RPBE gives Co at the Σ7(321)[-111] symmetric tilt GB in fcc Cu (1.05 solute atoms per nm²) (remark: the same calculation in r2SCAN missed its lab check; the solute's site lies off the boundary plane) a lowest segregation energy E_seg,min with respect to the most stable solute site in bulk Cu (negative if bound) of -0.01 eV.